First-principles data

r2SCAN, averaged at 300 K predicts that PbSi5O12 (space group C2/m) has an avg. m_h* of 1.48 m_0. LDA predicts that BaZn2WN4 (space group I-42m) has a volume of 13.6 Å3/atom. r2SCAN+rVV10 predicts that GaSn2Br5 (space group Pbcn) has a ΔH_f of -0.74 eV atom⁻¹. r2SCAN gives YScS2 (space group P-6m2) a density of 4.20 g cm⁻³, an energy relative to the most stable decomposition products of 22 meV atom⁻¹ and a D(E_F) of 0.31 per eV per atom. r2SCAN+rVV10 gives AlB2-type BaGa2 a ΔH_f of -0.58 eV atom⁻¹. r2SCAN gives Sr5Ca4C9S3 (space group P21) a theoretical energy gap of 1.30 eV. r2SCAN predicts that MgTl2Bi (space group P4/mmm) has a ΔH_f of -0.03 eV atom⁻¹. PBEsol predicts that Li3IrPd2 (space group P-6m2) has a theoretical energy gap of 0.00 eV. isotropic Eliashberg theory in PBEsol gives RhPb2 (space group Fm-3m) an isotropic Eliashberg T_c of 0.6 K. In experiments on RhPb2 (C16, I4/mcm), the superconducting temperature is 2.66 K. PBEsol predicts that V2GaC MAX phase has a resistivity ρ at 300 K of 18.3 μΩ·cm. r2SCAN gives BaHfN2 (space group P4/nmm) a ΔH_f of -1.57 eV atom⁻¹. r2SCAN gives Na4BN2(N3) (space group P2/m) (remark: without LO-TO splitting) a highest Γ-point phonon frequency of 2157 cm⁻¹.